First-principles data

Crystal  Symmetry  Theory  Result
BiLaO$_{3}$  R3c, #161  DFT (r2SCAN)  electron mass (in the ab plane) 1.5 m_e; electron mass (along c) 0.92 m_e
Cr$_{2}$MoRh$_{5}$  I4/mmm, #139  DFT (r2SCAN)  field gradient Vzz (Mo) -0.80 ×10²¹ V/m²; field gradient's asymmetry (Mo) 0.00; quadrupole coupling size (Mo) 0.425 MHz; highest NQR line (Mo) 0.127 MHz; field gradient Vzz (Cr) 0.67 ×10²¹ V/m²; field gradient's asymmetry (Cr) 0.10
CoFeHfZr  F$\bar{4}$3m, #216  DFT (r2SCAN)  electrons per atom (filled shells, Co 3d) 7.8; band centre from the Fermi level (filled shells, Co 3d) -2.23 eV
BiCa$_{4}$Rh  C2/c, #15  DFT (r2SCAN)  plasma frequency 1.85 eV; rms Fermi velocity 3.27 ×10⁵ m/s; resistivity times mean free path 49.8 ×10⁻¹⁶ Ω m²; lowest plasma frequency 1.43 eV; highest plasma frequency 2.16 eV; resistivity times mean free path along best axis 37.4 ×10⁻¹⁶ Ω m²